DFT results

With revPBE, we obtain for Ti substituting for Nb (site 2 of 3) in TaNbC2 [P1] (1 in 6) a density of states within about 0.4 eV of the Fermi level of 0.330 states/eV per atom.

Calculations on a neutral O-site vacancy in rutile iridium oxide (24-atom supercell) with DFT (r2SCAN) yield a density of states within about 0.4 eV of the Fermi level of 0.465 states/eV per atom.

Calculations on C incorporated on the N sublattice (site 2 of 6) in TaVN2 [Cm] (16.7% C-doped) with LAK yield a density of states within about 0.4 eV of the Fermi level of 0.166 states/eV per atom.

Calculations on Ga substituting for Nb in TaNbSe2Te2 [P-6m2] (1 in 4) with DFT (PBE) yield a density of states within about 0.4 eV of the Fermi level of 0.713 states/eV per atom.

With DFT (r2SCAN), we obtain for a neutral Ta-on-W antisite defect in TaWS2Se2 [P3m1] (24-atom supercell) (remark: doubtful) a density of states within about 0.4 eV of the Fermi level of 0.442 states/eV per atom.

With LAK, we obtain for aluminum diboride [P6/mmm] (remark: doubtful) a density of states within about 0.4 eV of the Fermi level of 0.095 states/eV per atom.

With DFT (PBEsol), we obtain for Ga substituting for Si in Ti2SiGe [Pmmm] (1 in 8) a density of states within about 0.4 eV of the Fermi level of 0.631 states/eV per atom.

Calculations on Li incorporated on the Ga sublattice in Ga2Al3 [C2/m] (substituted fraction x = 1/12) with DFT (PBE) (remark: doubtful) yield a density of states within about 0.4 eV of the Fermi level of 0.374 states/eV per atom.

With optB88-vdW, we obtain for Cl substituting for Se (site 3 of 3) in a sheet of Ta2PdSe6 (5.56% Cl) a density of states within about 0.4 eV of the Fermi level of 0.204 states/eV per atom.

Calculations on vanadium incorporated on the Mo sublattice (site 1 of 3) in WMo6C7 [P-6m2] (5.56% V-doped) with DFT (PBE) yield a density of states within about 0.4 eV of the Fermi level of 0.250 states/eV per atom.

With DFT (PBE), we obtain for a neutral N vacancy (next to 2 Nb and 4 Ta) in TaNb2N3 [Amm2] (30-atom cell) a density of states within about 0.4 eV of the Fermi level of 0.211 states/eV per atom.

With PBEsol+U, we obtain for the neutral H interstitial in WTiIr2O8 [Immm] (24-atom supercell) a density of states within about 0.4 eV of the Fermi level of 0.258 states/eV per atom.